Calculated properties

amorphous HfO2 with a surface OH density of 6.7 nm⁻², surface Hf atom (bonded to 6 O, and to Cl of the adsorbate; 1.3 Å below the adsorbate-free surface's top heavy atom) beside reacted Si(nPr)Cl3 (split into C3H7Cl2Si (on O) and Cl (on Hf)), coverage 0.84 × 10¹⁴ cm⁻² by r2SCAN+rVV10 (remark: one small patch, and a learned potential made the glass; other products may be lower) -> shortest bond length Hf-O 2.01 Å, longest bond length Hf-O 2.35 Å, bond length Hf-Cl (to the adsorbate) 2.52 Å